DFT results

## rock-salt HfN
DFT-LDA results
density of states within about 0.4 eV of the Fermi energy: 0.310 states/eV per atom

## Sr2RuRhSi2 in #115
HISS results
density of states within about 0.4 eV of the Fermi energy: 0.414 states/eV per atom